DFT results

Q: What does SevenNet-0 (machine-learned potential) give for cadmium metastannate (CdSnO3) [Cmcm, #63]?
A: The heat of formation is -1.40 eV/atom.

Task: estimate the PET-OMat-S (machine-learned potential) result for Ir6WZr [P-6m2, #187].
Answer: average volume per atom 15.2 Å³/atom